Computed values

At the r2SCAN level, an O atom (bonded to 3 Ga; 3.25 Å from the defect) at an O vacancy with one H 2.0 Å away (charge -1; as H on metal; the missing O was bonded to 1 In and 2 Ga; the metals nearest to the vacant site are Ga at 1.5 Å, In at 1.6 Å, Ga at 2.3 Å, Ga at 3.3 Å and Zn at 3.6 Å) in a-InGaZnO (In:Ga:Zn = 1:4:1) (remark: not checked against measurements; a learned potential made the glass; metals trap two of the electrons, and in HSE06 such forms are almost never as stable as charge +1; without the cell's charged background, about 0.2 eV higher per unit of positive charge; with the core hole its sign may differ) shows an O 1s binding energy shift in the initial-state approximation, relative to the O mean in the pristine film of -0.28 eV and an initial-state ΔBE(O 1s) vs. the same atom without the defect of 0.03 eV.
According to r2SCAN, an O atom (bonded to 2 In and 2 Ga; 3.31 Å from the defect) at interstitial H (charge +1; as a hydroxyl; nearest metals Ga at 2.4 Å, Ga at 2.6 Å, Ga at 2.6 Å, In at 2.6 Å and In at 2.9 Å) in a-InGaZnO (In:Ga:Zn = 3:2:1) (remark: not checked against measurements; a learned potential made the glass; without the cell's charged background, about 0.2 eV higher per unit of positive charge; with the core hole its sign may differ) has an O 1s binding energy shift in the initial-state approximation, relative to the O mean in the pristine film of 0.75 eV and an initial-state ΔBE(O 1s) vs. the same atom without the defect of 0.15 eV.
According to r2SCAN, an O atom (bonded to 1 In and 2 Ga; 2.99 Å from the defect) at an O vacancy (charge +2; the missing O was bonded to 2 Ga; nearest metals Ga at 2.7 Å, Ga at 2.7 Å, Ga at 2.9 Å, Ga at 2.9 Å and Ga at 3.4 Å) in amorphous In-Ga oxide (In:Ga = 1:5) (remark: not checked against measurements; a learned potential made the glass; includes a lasting rearrangement of the glass; without the cell's charged background, about 0.2 eV higher per unit of positive charge; with the core hole its sign may differ) has an O 1s binding energy shift in the initial-state approximation, relative to the O mean in the pristine film of -0.15 eV and an initial-state ΔBE(O 1s) vs. the same atom without the defect of -0.10 eV.
At the r2SCAN level, an O atom (bonded to 2 In and 2 Zn; 2.67 Å from the defect) at an O vacancy (charge +2; the missing O was bonded to 2 Ga and 1 Zn; nearest metals Zn at 2.2 Å, In at 2.5 Å, Ga at 2.7 Å, Ga at 3.0 Å and Zn at 3.2 Å) in a-InGaZnO (In:Ga:Zn = 2:3:1) (remark: not checked against measurements; a learned potential made the glass; without the cell's charged background, about 0.2 eV higher per unit of positive charge; with the core hole its sign may differ) shows an O 1s binding energy shift in the initial-state approximation, relative to the O mean in the pristine film of 0.03 eV and an initial-state ΔBE(O 1s) vs. the same atom without the defect of 0.41 eV.